Simulation summary

compound & symmetry & case & functional & result \\
\hline
Hf2Zr3TaC3N3 & P2/m & (31-1) surface & DFT-r2SCAN & specific surface energy 1.72 J/m^2 \\
ScTaGe & #189 & (10-12)-oriented surface & DFT-r2SCAN & WF 3.53 eV \\
Rb8PdI6 & Pm-3m & (111) surface & r2SCAN+rVV10 & specific surface energy 0.22 J/m^2 \\
La4MgFe2O12 & #148 & - & r2SCAN+U & B0 141 GPa \\
scheelite lanthanum orthoniobate & - & - & HSE06 (on a learned potential's structures, which DFT didn't relax again where its forces were small, with any size correction from that potential's own relaxations, and in HSE06's lattice) & HSE06-calculated migration energy Em of H_i along the easiest route 0.31 eV \\
GaCl2F & P63/m & - & DFT-r2SCAN & electron effective mass m* 0.74 m0 \\
KBa3MgTa3N8 & #14 & (011)-oriented surface & DFT-r2SCAN & specific surface energy 1.18 J/m^2 \\
Nd3Cu2Ti(PO4)(SO4)3(TeO3)4 & #1 & - & r2SCAN+U & mean atomic volume 13.8 Å³ per atom \\
YFe4P2 & #136 & - & DFT-r2SCAN & max. atomic moment 2.70 Bohr magnetons; μ_0M_s 1.24 T; magnitude of the spin polarization at the Fermi level 67 %; energy of the lowest non-ferromagnetic order relative to the ferromagnetic state 44 meV per magnetic atom \\
Ga2VO4(AsO4) & #154 & - & r2SCAN+rVV10 & enthalpy of formation -2.00 eV per atom \\
HfTaB4 & Cmcm & - & DFT-r2SCAN & B0 286 GPa \\
BaFe2(P2O7)2 & #2 & - & DFT-HSE06 & net magnetization 0.00 μ_B/atom \\
Zn2Ti3O8 & #186 & - & DFT-r2SCAN & net magnetization 0.00 μ_B/atom \\
Pb2Bi2O4Se & #139 & (001)-oriented surface & r2SCAN+rVV10 & specific surface energy 0.20 J/m^2 \\
AgMg2GaSe4 & #31 & - & the study of doping limits (r2SCAN+rVV10, against HSE06's band edges) & p-type doping limit above the VBM 0.73 eV; E_CBM − E_pin for n-type doping 0.66 eV; doping limit (lesser of n-type and p-type) 0.66 eV \\
LiCaCuSi & #59 & (011)-oriented surface & DFT-r2SCAN & WF 2.66 eV \\
Mg2Zr3N5 & Immm & - & DFT-PBEsol & ρ 5.75 g/cc; formation energy with respect to competing phases 11 meV per atom; D(EF) 0.13 per eV per atom \\
CaMgCd2S4 & #7 & (012)-oriented surface & r2SCAN+rVV10 & specific surface energy 0.59 J/m^2 \\
diarsenic trioxide & #34 & - & DFT-r2SCAN & net magnetization 0.00 μ_B/atom \\
Nb2Fe2GeSi & #26 & - & DFT-r2SCAN & ρ 7.70 g/cc; formation energy with respect to competing phases 6 meV per atom; E_coh per atom 5.58 eV per atom; D(EF) 0.51 per eV per atom \\
Cd27Te19Se8 & F-43m & - & r2SCAN+rVV10 & net magnetization 0.00 μ_B/atom \\
Ac3Cu4Si4 & P-4m2 & (112) surface & DFT-r2SCAN & WF 3.30 eV \\
Ga16BiAs15 & #115 & - & r2SCANh & enthalpy of formation -0.44 eV per atom \\
PbCu2HgTe4 & I-42m & - & r2SCAN+rVV10 & average surface energy γ_avg of the Wulff particle 0.39 J/m^2; proportion of the equilibrium particle surface occupied by the dominant facet type 34 %; equilibrium crystal shape (ECS) flatness 1; elongation of the equilibrium crystal habit 1.04; ECS sphericity 0.96; formation energy of a 5 nm nanoparticle -0.025 eV per atom \\